Calculated properties

| Compound | Space group | System | Method | Remark | Result |
|---|---|---|---|---|---|
| ferroelectric LiNbO3 | - | H incorporated on the O sublattice, 1 in 24 | DFT (PBEsol) | doubtful | net spin magnetisation per cell 0.093 μ_B; highest spin moment of any atom 0.019 μ_B |
| trigonal NbV5(10-10) surface | P-3m1 | 11.1 Å film | AM05 | doubtful: it includes the strain energy of another functional's geometry | surface energy γ 3.03 J m⁻² |
| cubic MgRhCoSi(110) surface | F-43m | 8.2 Å film | MACE-MPA-0 (machine-learned potential) | - | surface energy γ 1.33 J m⁻² |
| rhombohedral LaGaO3 | R-3c | Mo substituting for Ga, 1 in 8 | DFT (r2SCAN) | - | substitutional energy 1.20 eV |
| orthorhombic Ag3SiTe4(110) surface | Pmn21 | 11.3 Å film | DFT (PBEsol) | - | calculated bandgap energy 0.00 eV |
| orthorhombic CoNi(100) surface | Pnma | 8.5 Å film | r2SCAN+rVV10 | doubtful: it includes the strain energy of another functional's geometry | surface energy γ 2.73 J m⁻² |
| In3Al3As4Sb2 | Cm | neutral Sb-on-In antisite (next to 3 As and 1 Sb), 36-atom cell | DFT (r2SCAN) | - | mean outward relaxation of the nearest neighbours around the defect 0.118 angstrom; maximum atomic displacement in the host lattice 0.186 angstrom |
| InAgCu6Ni4Sn4 | C2/m | - | DFT (r2SCAN) | - | average volume per atom 14.7 Å³ per atom |
| orthorhombic TiVGe(001) surface | Pnma | 12.0 Å film | DFT (r2SCAN) | - | work function 4.21 eV |
| trigonal Rb2LiTiCl6 | P-3m1 | - | hybrid DFT (HSE06) | - | total magnetic moment per atom 0.10 μB per atom |
| Sn2GeS2Se4 | - | Bi substituting for Sn in a sheet, 25% Bi | PBEsol+D3(BJ) | - | work function 5.91 eV |
| monoclinic SrYZn2Ga2 | C2/m | Ta incorporated on the Sr sublattice, 1 in 4 | hybrid DFT (HSE06) | - | average DOS within approximately ±0.4 eV of the Fermi level 0.261 states/eV per atom |